{"compound": "α-GeTe", "space_group": "R3m", "method": "BLYP, Reuss's bound, as under hydrostatic pressure", "bulk modulus K [GPa]": 6, "experiment": "bulk modulus = 49.9 GPa"}